Computed values

[DFT-r2SCAN] BaTe2O6 (Cmcm, orthorhombic): heat of formation = -1.7 eV atom⁻¹
[DFT-r2SCAN] WLiS2 (F-43m, cubic): shear modulus = 65.6 GPa, Young's modulus E = 162 GPa
[r2SCANh] Ti2HfO6 (P312, trigonal): calculated energy band gap = 3.2 eV
[DFT-r2SCAN] BaFe2Al9 (P6/mmm): volume per atom = 18 Å^3/atom
[DFT-PBE] GaTeI (Pnnm): net spin moment = 0.0 μ_B/atom
[DFT-HSE06] Sc3AlO6 (Pna21): volume per atom = 12 Å^3/atom
[DFT-r2SCAN] SnPdSrF (P4/nmm, tetragonal): net spin moment = 0.0 μ_B/atom
[DFT-HSE06] PbRuCs2H6 (Fm-3m, cubic): calculated direct band gap = 1.61 eV
[r2SCAN+rVV10] Mn2OSe (I-42d, tetragonal): net spin moment = 0.0 μ_B/atom
[DFT-r2SCAN] Be4MgO5 (P21, monoclinic): volume per atom = 8 Å^3/atom
[DFT-r2SCAN] AgAsI2F6 (P2/m, monoclinic): heat of formation = -1.7 eV atom⁻¹
[DFT-HSE06] HgBrCl (P212121, orthorhombic): calculated direct band gap = 3.47 eV
[DFT-PBE] B-Nb2O5: B0 = 110 GPa
[optB86b-vdW] Nb2TiS6 (Cm, monoclinic) (remark: the magnetic order is undecided): maximum local moment m_max = 0.31 Bohr magnetons, μ0M = 0.11 T, absolute value of the spin polarization at EF = 1 %, energetic preference for ferromagnetism over the lowest-lying alternative ordering = 0.0 meV per magnetic atom
[DFT-r2SCAN] Ga6Rh7Hf4 (Im-3m, cubic): heat of formation = -0.8 eV atom⁻¹
[DFT-PBE] MnS3 (R-3, rhombohedral): calculated density = 3.24 g/cm³, E_compound − E_competing phases = 250 meV/atom, E_coh = 3.45 eV atom⁻¹